Q: What does r2SCAN-L give for TiNi5 (space group C2/m) (remark: doubtful: it includes the strain energy of another functional's geometry)?
A: The energy of formation is -0.27 eV/atom.

Q: What does HSE06 give for CoNiB2 (space group Pmc21) (remark: doubtful: it includes the strain energy of another functional's geometry)?
A: The energy of formation is -0.13 eV/atom.

Q: What does r2SCAN give for Pt2ZnGa2 (space group P-3m1)?
A: The energy of formation is -0.63 eV/atom.

Task: estimate the HSE06 result for ScB4P5 (space group I-4).
Answer: energy of formation -0.29 eV/atom

Q: What does mBEEF give for Ni2CuSn (space group Pmmn)?
A: The energy of formation is -0.17 eV/atom.

Task: estimate the MACE-MPA-0 (machine-learned potential) result for Ti3Ta3C4 (space group P3m1).
Answer: energy of formation -0.61 eV/atom

Q: What does PBEsol give for Au2In4Sn (space group I4mm)?
A: The energy of formation is -0.08 eV/atom.

Q: What does WC give for RhCo (space group R-3m) (remark: doubtful: it includes the strain energy of another functional's geometry)?
A: The energy of formation is 0.09 eV/atom.

Task: estimate the PBEsol result for CuHg2GaS4 (space group I-42m).
Answer: energy of formation -0.40 eV/atom

Task: estimate the HSE06 result for Mo2FeTe4 (space group P-1).
Answer: energy of formation -0.12 eV/atom

Task: estimate the LDA result for Hg2Sn2AsSb3 (space group C2).
Answer: energy of formation -0.01 eV/atom

Q: What does MS-B86bl give for TiPdZn6 (space group C2/m) (remark: doubtful: it includes the strain energy of another functional's geometry)?
A: The energy of formation is -0.20 eV/atom.

Q: What does PET-OMAD-S (machine-learned potential) give for Ti3VC2N2 (space group R-3m)?
A: The energy of formation is -1.38 eV/atom.

Task: estimate the optB88-vdW result for FeRu5Si4 (space group P4/mmm) (remark: not the ground state; doubtful: it includes the strain energy of another functional's geometry).
Answer: energy of formation -0.36 eV/atom

Q: What does SevenNet-l3i5 (machine-learned potential) give for In2BNAs2 (space group Imm2)?
A: The energy of formation is 0.00 eV/atom.

Q: What does RPA@r2SCAN give for CClN (space group I4mm)?
A: The energy of formation is 0.37 eV/atom.